Formula; System; Method; Remark; ΔE of dissociation at 0 K [eV]
ZrOBr2⁺ → ZrBr2⁺ + O (gas phase); -; ωB97M-V//ωB97X-D3(BJ); not checked against measurements; 4.62
the gas-phase dissociation MoCl2(OMe)⁺ → MoCl2⁺ + OCH3; -; ωB97M-V//ωB97X-D3(BJ); not checked against measurements; 4.41
gas-phase dissociation Si(vinyl)Cl3⁺ → SiCl3 + C2H3⁺; -; ωB97M-V//ωB97X-D3(BJ); not checked against measurements; 2.70
bond cleavage in gaseous SiFClBr2⁻ yielding SiClBr2⁻ and a neutral F atom; -; ωB97M-V//ωB97X-D3(BJ); not checked against measurements; 4.32
gas-phase dissociation AlH2(nBu)⁻ → AlH(nBu)⁻ + H; -; ωB97M-V//ωB97X-D3(BJ); not checked against measurements; 2.76
the gas-phase dissociation InCl3(CO)⁺ → InCl2(CO)⁺ + Cl; -; ωB97M-V//ωB97X-D3(BJ); not checked against measurements; 0.83
reaction InH2(OH2)⁺(g) → InH(OH2)(g) + H⁺(g); -; ωB97M-V//ωB97X-D3(BJ); not checked against measurements; 9.24
gas-phase dissociation GaMe3(OH2)⁺ → GaMe3⁺ + H2O; -; ωB97M-V//ωB97X-D3(BJ); not checked against measurements; 1.04
the gas-phase dissociation Ru(Me-amd)2(CO)⁺ → Ru(Me-amd)(CO)⁺ + Me-amd; Me-amd: N,N'-dimethylacetamidinato; ωB97M-V//ωB97X-D3(BJ); not checked against measurements; 3.55
O⁻ formation from gas-phase CoOBr⁻ by neutral loss of CoBr; -; ωB97M-V//ωB97X-D3(BJ); "not checked against measurements; unsure, as CCSD(T) disagrees"; 5.30
loss of neutral CO from Ru(C2H4)(CO)4⁻ to form Ru(C2H4)(CO)3⁻ in the gas phase; -; ωB97M-V//ωB97X-D3(BJ); not checked against measurements; 0.32
unimolecular decomposition of the free VCl cation to Cl + V⁺; -; ωB97M-V//ωB97X-D3(BJ); not checked against measurements; 3.51
gas-phase dissociation Mo(iPrCp)H2⁺ (rearranged) → MoH2⁺ (rearranged) + iPrCp; -; ωB97M-V//ωB97X-D3(BJ); not checked against measurements; 4.18
the gas-phase dissociation SiMe2(iBu)⁺ → SiMe2⁺ + iBu; -; ωB97M-V//ωB97X-D3(BJ); not checked against measurements; 4.42
the gas-phase dissociation RuMe(CO)⁻ → Ru(CO) + CH3⁻; -; ωB97M-V//ωB97X-D3(BJ); "not checked against measurements; a ground state's spin is unsure"; 3.36
the gas-phase dissociation AsClBr2⁺ → AsClBr + Br⁺; -; ωB97M-V//ωB97X-D3(BJ); not checked against measurements; 4.23